Task: estimate the PBEsol result for Zn_Ag in tetragonal AgCuGa4 (P4/mmm, no. 123) (on 1 of 4 sublattice sites).
Answer: energy of substitution 0.06 eV

Task: estimate the HSE06 result for neutral Ru_Sn in tetragonal ordered RuGe0.5Sn0.5 (P4/mmm, no. 123) (periodic cell with 32 atoms).
Answer: D(E) averaged from about 0.4 eV below to about 0.4 eV above E_F 0.272 states/eV per atom